Calculated properties

## Ba2LaBiO6 [C2/m], point defect V_Ba
hybrid DFT (HSE06) results
(+4/+2) transition level above the valence band: 0.46 eV
(+4/+2) transition level below the conduction band: 3.04 eV
(+2/+1) double donor level above the valence band: 0.85 eV
(+2/+1) double donor level below the conduction band: 2.65 eV

## monoclinic ZrO2 [P21/c], Mg on Zr's site next to Mg on Zr's site
DFT (r2SCAN) results
remark: the host may rearrange around Mg_Zr–Mg_Zr(-1)
(-1/-2) double acceptor level above the valence band: 0.84 eV

## Mg2TaN3 [C2/c], (110) surface, ending in MgN over Mg
DFT (r2SCAN) results
calculated surface gap: 2.00 eV

## Nb, (110) face, Nb termination above Nb
DFT (r2SCAN) results
direction-averaged surface stress (tensile positive): 2.6 N/m

## Hf2MoO6 [P-1], (012) face, O termination above O and Hf2MoO2, from the bulk band edges
r2SCAN+U results
VBM depth below vacuum: 6.36 eV

## InAl3As4 [P-43m], (110) surface, ending in As over 2 Al, from the bulk band edges
DFT (r2SCAN) results
VBM depth below vacuum: 5.54 eV

## Na2MnP2O7 [P-1], (100) surface, ending in O over MnO
r2SCAN+U results
surface formation energy: 0.52 J m⁻²

## Mg2CdSe3 [Cc], (010) face, MgCdSe2 termination above Mg2Se2
r2SCAN+rVV10 results
direction-averaged surface stress (tensile positive): 0.1 N/m

## haidingerite (CaHAsO4·H2O), point defect Cl_O, site 8d at 0.11 0.01 0.66
r2SCAN+rVV10 with HSE06 band edges results
(+1/-1) transition level above the valence band: 3.88 eV
(+1/-1) transition level below the conduction band: 2.39 eV

## NbIrSi [Pnma], (210) face, Si termination above Nb
DFT (r2SCAN) results
vertical relaxation of surface silicon (negative towards the centre of the slab): 0.01 Å

## Mg5CoO6 [C2/m], (131) face, Mg5CoO6 termination above Mg5CoO6
r2SCAN+U results
Co magnetic moment (topmost sites, within atomic spheres): 2.59 Bohr magnetons

## 4H-SiC [P63mc], As_Si-Sc_Si pair
DFT (r2SCAN) results
binding energy of the complex (isolated defects minus complex) for As_Si[+1] + Sc_Si[0] -> (As_Si-Sc_Si)[+1]: 0.11 eV
binding energy of the complex (isolated defects minus complex) for As_Si[+1] + Sc_Si[-1] -> (As_Si-Sc_Si)[0]: 0.38 eV

## MgMnSi2O6 [C2/c], (110) face, O termination above Mn, from the bulk band edges
r2SCAN+U results
VBM depth below vacuum: 6.41 eV

## CdZnTe2 [P3m1], Te on Zn's site
r2SCAN+rVV10 with HSE06 band edges results
remark: further charges may be stable
ZPL for capture of a valence-band hole (initial charge state -2): 1.08 eV
dFC (hole capture, initial charge state -2): 0.40 eV
mean phonon energy Eph for capture of a hole by the -2 charge state: 8 meV
lower limit of the Huang-Rhys parameter for hole capture at q = -2: 47.3
classical activation barrier to radiationless hole capture at a centre of charge -2: 0.29 eV
luminescence band maximum for radiative capture of a hole by the defect with charge -2: 0.68 eV

## baddeleyite-type HfO2, Sr_Hf-Zr_Hf pair
PBE0 results
remark: the host may rearrange around Sr_Hf–Zr_Hf(+1); the host may rearrange around Sr_Hf(+1)
binding energy of the complex (isolated defects minus complex) for Sr_Hf[+1] + Zr_Hf[0] -> (Sr_Hf-Zr_Hf)[+1]: -0.33 eV

## AlN, Ti_Al-Zr_Al pair
PBE0 results
(+2/+1) double donor level above the valence band: 3.19 eV
(+1/0) donor level above the valence band: 4.47 eV
(0/-1) acceptor level above the valence band: 5.11 eV
(-1/-2) double acceptor level above the valence band: 5.90 eV